Formula & Space group & System & Method & Excess energy per unit surface area vs. the bulk and free H2 molecules [J m⁻²] \\
\hline
(100)-oriented tetragonal SiGe5 surface & I-4m2, no. 119 & 6.0 Å film, hydrogen-capped & PBEsol & 0.331 \\
Si & Ia-3 & (110) surface, 4.7 Å film, hydrogen-capped & r²SCAN & 0.014 \\
(10-10)-oriented 4H-silicon carbide surface & P63mc, no. 186 & 8.0 Å film, hydrogen-capped & PBE & -0.079 \\
Ge (germanium) & - & (111) face, 9.9 Å film, hydrogen-capped & PET-OMat-S (machine-learned potential) & 0.217 \\
tetragonal tin silicide (SnSi2) & I-4m2, no. 119 & (100) face, 6.1 Å film, hydrogen-capped & r²SCAN & 0.212 \\
(110)-oriented α-tin surface & - & 9.5 Å film, hydrogen-capped & PET-OMat-S (machine-learned potential) & 0.410 \\
(110)-oriented cubic ordered Si0.5Sn0.5 surface & F-43m, no. 216 & 6.4 Å film, hydrogen-capped & PBEsol & 0.310 \\
(11-20)-oriented trigonal ordered Sn0.5Ge0.25Si0.25 surface & P3m1, no. 156 & 8.6 Å film, hydrogen-capped & PBEsol & 0.062 \\